Computed values

With DFT-r2SCAN, we obtain for Cu7Ga5Zr in Imm2, No. 44 a colour CIELAB (L*) of 79, a colour CIELAB (a*) of 5, a colour CIELAB (b*) of 2 and a colour CIELAB (C*) of 5. Calculations on NbSc2Zn6 in P6/mmm, No. 191 with DFT-r2SCAN yield a colour CIELAB (L*) of 75, a colour CIELAB (a*) of 1, a colour CIELAB (b*) of -1 and a colour CIELAB (C*) of 1. Calculations on SrCu2Au3 in P6/mmm with DFT-r2SCAN yield a colour CIELAB (L*) of 80, a colour CIELAB (a*) of 5, a colour CIELAB (b*) of 6 and a colour CIELAB (C*) of 8. Calculations on YNiSi3 in Cmmm with DFT-r2SCAN yield a colour CIELAB (L*) of 77, a colour CIELAB (a*) of 0.00, a colour CIELAB (b*) of 0.00 and a colour CIELAB (C*) of 0.00. Calculations on La5Pt2Ru in C2/m, No. 12 with DFT-r2SCAN yield a colour CIELAB (L*) of 76, a colour CIELAB (a*) of 2, a colour CIELAB (b*) of 4 and a colour CIELAB (C*) of 5. With DFT-r2SCAN, we obtain for InGa5Sn4 in P4/mmm a colour CIELAB (L*) of 95, a colour CIELAB (a*) of 0.00, a colour CIELAB (b*) of -1 and a colour CIELAB (C*) of 1. With DFT-r2SCAN, we obtain for Au5Pd6Pt in Cmmm, No. 65 a colour CIELAB (L*) of 82, a colour CIELAB (a*) of 1, a colour CIELAB (b*) of 6 and a colour CIELAB (C*) of 6. With DFT-r2SCAN, we obtain for CuGaMnPd in F-43m, No. 216 a colour CIELAB (L*) of 77, a colour CIELAB (a*) of 8, a colour CIELAB (b*) of 22 and a colour CIELAB (C*) of 24. With DFT-r2SCAN, we obtain for CaGe2Pt in Cmcm, No. 63 a colour CIELAB (L*) of 69, a colour CIELAB (a*) of 1, a colour CIELAB (b*) of -2 and a colour CIELAB (C*) of 2. With DFT-r2SCAN, we obtain for V4W in R-3m a colour CIELAB (L*) of 79, a colour CIELAB (a*) of -1, a colour CIELAB (b*) of 1 and a colour CIELAB (C*) of 2. With DFT-r2SCAN, we obtain for chalcopyrite copper indium selenide in I-42d, No. 122 a colour CIELAB (L*) of 61, a colour CIELAB (a*) of 3, a colour CIELAB (b*) of 5 and a colour CIELAB (C*) of 6. Calculations on ScPdGa2 in Cmcm with DFT-r2SCAN yield a colour CIELAB (L*) of 77, a colour CIELAB (a*) of 0.00, a colour CIELAB (b*) of 2 and a colour CIELAB (C*) of 2. With r²SCAN+rVV10, we obtain for Bi8Pd3Sr4 in P-4m2, No. 115 a colour CIELAB (L*) of 81, a colour CIELAB (a*) of -3, a colour CIELAB (b*) of 23 and a colour CIELAB (C*) of 23. Calculations on BaCaMg2Si2 in P-3m1, No. 164 with DFT-r2SCAN yield a colour CIELAB (L*) of 73, a colour CIELAB (a*) of 3, a colour CIELAB (b*) of -1 and a colour CIELAB (C*) of 3. Calculations on La2RhZn2 in C2/m, No. 12 with DFT-r2SCAN yield a colour CIELAB (L*) of 77, a colour CIELAB (a*) of 6, a colour CIELAB (b*) of 1 and a colour CIELAB (C*) of 6. Calculations on B4MgTi in P6/mmm, No. 191 with DFT-r2SCAN yield a colour CIELAB (L*) of 70, a colour CIELAB (a*) of -3, a colour CIELAB (b*) of 3 and a colour CIELAB (C*) of 5. With r²SCAN+rVV10, we obtain for Ba2In2Bi2As in C2/m a colour CIELAB (L*) of 74, a colour CIELAB (a*) of 4, a colour CIELAB (b*) of -1 and a colour CIELAB (C*) of 4. With DFT-r2SCAN, we obtain for Zr3Co2Zn3 in P-62m a colour CIELAB (L*) of 80, a colour CIELAB (a*) of -2, a colour CIELAB (b*) of 3 and a colour CIELAB (C*) of 4. With DFT-r2SCAN, we obtain for Se2SnTi in R-3m, No. 166 a colour CIELAB (L*) of 77, a colour CIELAB (a*) of -4, a colour CIELAB (b*) of 14 and a colour CIELAB (C*) of 14. With DFT-r2SCAN, we obtain for In3Nb12Ru in Pmmm, No. 47 a colour CIELAB (L*) of 83, a colour CIELAB (a*) of 1, a colour CIELAB (b*) of 3 and a colour CIELAB (C*) of 4. With DFT-r2SCAN, we obtain for Au3Ca2CuSn4 in P-4m2, No. 115 a colour CIELAB (L*) of 73, a colour CIELAB (a*) of -1, a colour CIELAB (b*) of -4 and a colour CIELAB (C*) of 4. With DFT-r2SCAN, we obtain for Al3Au2In in P-4m2, No. 115 a colour CIELAB (L*) of 64, a colour CIELAB (a*) of 21, a colour CIELAB (b*) of -18 and a colour CIELAB (C*) of 28. With DFT-r2SCAN, we obtain for Ir2Y3Zn9 in Immm, No. 71 a colour CIELAB (L*) of 81, a colour CIELAB (a*) of 3, a colour CIELAB (b*) of 8 and a colour CIELAB (C*) of 9. With DFT-r2SCAN, we obtain for AgCu2Mg in Pmmn, No. 59 a colour CIELAB (L*) of 93, a colour CIELAB (a*) of 0.00, a colour CIELAB (b*) of 14 and a colour CIELAB (C*) of 14. With DFT-r2SCAN, we obtain for Ca3Ni2Al7 in R-3m a colour CIELAB (L*) of 77, a colour CIELAB (a*) of 2, a colour CIELAB (b*) of -2 and a colour CIELAB (C*) of 2. With DFT-r2SCAN, we obtain for Cu4Ge4YZr2 in Immm, No. 71 a colour CIELAB (L*) of 76, a colour CIELAB (a*) of 0.00, a colour CIELAB (b*) of 1 and a colour CIELAB (C*) of 1. Calculations on LaO6RuSc in P312, No. 149 with DFT-r2SCAN yield a colour CIELAB (L*) of 60, a colour CIELAB (a*) of -4, a colour CIELAB (b*) of 0.00 and a colour CIELAB (C*) of 4. Calculations on N2ScZr in R-3m, No. 166 with DFT-r2SCAN yield a colour CIELAB (L*) of 78, a colour CIELAB (a*) of 20, a colour CIELAB (b*) of 71 and a colour CIELAB (C*) of 74. With DFT-r2SCAN, we obtain for Ba2Mg4AgSn3 in P-4m2 a colour CIELAB (L*) of 72, a colour CIELAB (a*) of 1, a colour CIELAB (b*) of -7 and a colour CIELAB (C*) of 7. With DFT-r2SCAN, we obtain for Au4Ba3Mg2Zn2 in P-3m1, No. 164 a colour CIELAB (L*) of 84, a colour CIELAB (a*) of 0.00, a colour CIELAB (b*) of -3 and a colour CIELAB (C*) of 3. Calculations on C3N2NbTi4 in R-3m, No. 166 with DFT-r2SCAN yield a colour CIELAB (L*) of 62, a colour CIELAB (a*) of 3, a colour CIELAB (b*) of -4 and a colour CIELAB (C*) of 5. Calculations on BaGaIn in P4/nmm, No. 129 with DFT-r2SCAN yield a colour CIELAB (L*) of 84, a colour CIELAB (a*) of -1, a colour CIELAB (b*) of 5 and a colour CIELAB (C*) of 5.